[r2SCAN-D4//ωB97X-D3(BJ)] the gas-phase ion-pair formation e⁻ + IrO2Cl → IrOCl⁺ + O⁻ + e⁻ (remark: not checked against measurements): 0 K thermochemical threshold energy = 13.69 eV
[DFT-HSE06] monoclinic HfO2 [P21/c], interstitial B, net spin 0 μB at charge +3 and 1 μB at charge +2, in a metastable form at charge +3 (remark: one charge is never the lowest (negative U); such values missed their lab check): reorganisation energy λ for q = +3, starting at the q = +2 equilibrium geometry = 2.08 eV, Huang–Rhys factor in charge state +3, starting from the geometry of charge state +2 = 53, accepting-mode phonon energy ħΩ for charge state +3, along the +3/+2 configuration coordinate = 36 meV, accepting-mode phonon energy ħΩ for charge state +2, along the +3/+2 configuration coordinate = 43 meV
[LAK on r2SCAN geometries] low-density amorphous InGaZnO4 (4.75 g/cm³), O atom (bonded to 2 Ga and 1 Zn; 3.98 Å from the defect) at an O vacancy holding one H (charge -1; as H on metal; the missing O was bonded to 2 In and 1 Ga; nearest metals Ga at 1.8 Å, In at 2.2 Å, Zn at 2.7 Å, Ga at 3.0 Å and In at 3.2 Å) (remark: such values missed their lab check; a learned potential made the glass; it may ionize in a larger cell; metals trap two of the electrons, and in HSE06 such forms are almost never as stable as charge +1): nuclear quadrupole coupling constant C_Q of ¹⁷O = 4.43 MHz
[transition-state theory on r2SCAN+rVV10] single Cu adatom on Mo(110) with Pd in a quarter of its top layer (remark: not checked against measurements; the added element's arrangement is assumed; the prefactor is assumed, and may be tenfold off): exchange rate per path with a surface atom at 25 °C = 0.96 s⁻¹, exchange rate per path with a surface atom at 100 °C = 290 s⁻¹, exchange rate per path with a surface atom at 250 °C = 190000 s⁻¹, exchange rate per path with a surface atom at 400 °C = 7e+06 s⁻¹
[RPBE on r2SCAN geometries] rhodium [Fm-3m], Ag_Rh defect (remark: not checked against measurements): E_sol(Ag) vs. bulk Ag = 1.07 eV
[DFT-r2SCAN] N_O defect in a-In-Ga-O (In/Ga = 1/1), charge -1, as a nitride ion, with N bonded to Ga at 1.87 Å, Ga at 2.01 Å, In at 2.06 Å, In at 2.28 Å (remark: a learned potential made the glass): highest harmonic vibrational frequency of the defect atoms (host fixed) = 750 cm-1, QTAIM charge of that N atom = -1.57 e
[ωB97M-V//r2SCAN+rVV10] acetic acid adsorbed on bare bixbyite Y2O3(111), coverage 0.52 per nm², reacted: split into C2H3O2 (on Y) and H (on O), 1 O-H bond opened (remark: other products may be lower): reactive adsorption energy E_ads vs. gas-phase adsorbate (more negative = stronger binding) = -3.64 eV
[DFT-HSE06] c-silicon, Zn_Si–B_Si center, total spin moment of 1 μB in the 0 charge state and 0 μB in the -1 charge state (remark: the spin is unsure; such values missed their lab check): accepting-mode phonon energy ħΩ for charge state 0, along the 0/-1 configuration coordinate = 24 meV, reorganisation energy λ for q = -1, starting at the q = 0 equilibrium geometry = 0.14 eV, Huang–Rhys factor in charge state -1, starting from the geometry of charge state 0 = 5.1, accepting-mode phonon energy ħΩ for charge state -1, along the 0/-1 configuration coordinate = 28 meV, emission bandwidth at 0 K for electron capture by a center of charge 0 = 0.15 eV